First-principles data

Q: What does DFT-r2SCAN give for NaNO3 (Ccc2)?
A: The net spin moment is 0.00 μ_B/atom.